Computed values

[DFT-r2SCAN] AgCu5 intermetallic (Cmmm, No. 65), (0 1 0) surface, film thickness 21.9 Å (remark: doubtful): N(E) within ~0.2 eV of EF = 0.248 states/eV per atom
[optB88-vdW] Hf8Al intermetallic (I4/mmm, No. 139), (0 0 1) surface, film thickness 8.5 Å: N(E) within ~0.2 eV of EF = 1.261 states/eV per atom
[DFT-PBEsol] TiNb2Zn6 intermetallic (P6/mmm, No. 191), (10-10) surface, film thickness 6.3 Å: N(E) within ~0.2 eV of EF = 0.970 states/eV per atom
[HSE06+D3(BJ)] MgZnBi intermetallic (C2/m, No. 12): N(E) within ~0.2 eV of EF = 0.171 states/eV per atom
[r2SCAN+rVV10] Hf3Zn2In (P4/mmm), (110) surface, 8.5 Å film: N(E) within ~0.2 eV of EF = 0.854 states/eV per atom
[DFT-PBEsol] LaAgAl4Ge2 (R-3m), (10-10) surface, 3.7 Å film: N(E) within ~0.2 eV of EF = 0.670 states/eV per atom
[rVV10] Pt2GeSn (Pmmn), (100) surface, 7.9 Å film (remark: doubtful): N(E) within ~0.2 eV of EF = 0.501 states/eV per atom
[vdW-DF-C09] Y6Rh5Ga (Immm), (001) surface, 21.7 Å film: N(E) within ~0.2 eV of EF = 0.613 states/eV per atom